Simulation summary

KAg2InCl6 [No. 148] by PET-OMAD-S+D3(BJ) (machine-learned potential) → enthalpy of formation -1.08 eV atom⁻¹
BeZn3Se3Te [No. 160] by mBEEF (remark: doubtful: it includes the strain energy of another functional's geometry) → enthalpy of formation -0.64 eV atom⁻¹